DFT results

| formula | symmetry | case | functional | remark | energy of substitution [eV] |
|---|---|---|---|---|---|
| AgIn5 | I4/mcm | Pb substituting for In (9-fold site), 1 in 20 | LDA | doubtful: it includes the strain energy of another functional's geometry | 0.17 |